Computed values

ωB97M-V//ωB97X-D3(BJ) gives the gas-phase dissociative electron attachment e⁻ + Zr(SiMe3)(OMe)3 → Zr(OMe)3⁻ + SiMe3 (remark: not checked against measurements) a thermochemical threshold energy at 0 K of 2.32 eV.
PBE0-D3(BJ)//ωB97X-D3(BJ) gives the gas-phase dissociative ionization e⁻ + Zr(OMe)4(NCMe) → Zr(OMe)4⁺ + MeCN + 2 e⁻ (NCMe: acetonitrile) (remark: not checked against measurements) a thermochemical threshold energy at 0 K of 9.09 eV.